DFT results

| Compound | Case | Theory | Remark | kB T² d ln k/dT for the reaction from the adsorbed state at 250 °C [eV] | log₁₀ of the Arrhenius prefactor for the surface reaction starting from the adsorbed state, in s⁻¹, at 250 °C | log10 of the rate constant from the adsorbed state in s⁻¹ at 250 °C | log kb (base 10, backward reaction, s⁻¹) at 250 °C | log10 of the reaction probability per surface collision at 250 °C |
|---|---|---|---|---|---|---|---|---|
| amorphous SiO2 with 4.1 OH per nm² | reaction [CH2O3S]H* + RuO4 → [CH2O3S]ORuO2(OH)* at a full inhibitor layer of methanesulfonic acid (bound by MeSO3H + OH* → CH3SO3* + H2O; 3.4 per nm²), 1.45 nm² cell, gas at 10 Pa | transition-state theory on r2SCAN+rVV10 | not checked against measurements; an unconfirmed saddle; one patch of a glass that a learned potential made; the slab has a lower form; with estimated vibrations | 1.33 | 11.5 | -1.4 | -6.9 | -12.5 |